{"compound": "wurtzite aluminum nitride", "space_group": "No. 186", "method": "DFT-PBE", "hole effective mass (harmonic mean over directions) [mₑ]": 0.666}
{"compound": "LiAg2Al2", "space_group": "P4/nmm", "method": "DFT-PBEsol", "ρ [g/cm³]": 4.968, "average distance from each atom to its closest neighbor [Å]": 2.647, "a-axis lattice constant [Å]": 3.885, "lattice parameter c [Å]": 12.25, "average distance from the Ag site to the atoms in its nearest-neighbour shell [Å]": 2.732}